Calculated properties

Ru thermal ALD on Ru(10-11) with Ru(dmpd)2 as precursor and N2H4 as co-reactant, doses: 10 Pa for 2 s then 100 Pa for 10 s, with 5 s purges, dmpd: 2,4-dimethylpentadienyl
functional: a mean-field microkinetic model on r²SCAN+rVV10//rev-vdW-DF2 (worse than guessing on published processes)
remark: this model missed its lab check; the model has no sink for the precursor's carbon, so any that stays limits growth; no growth of Ru, with solid C favoured; that may be false, as this functional puts deposition too far uphill
net GPC (Ru, 100 °C): 0.00 atoms/nm²
net GPC (Ru, 200 °C): 0.00 atoms/nm²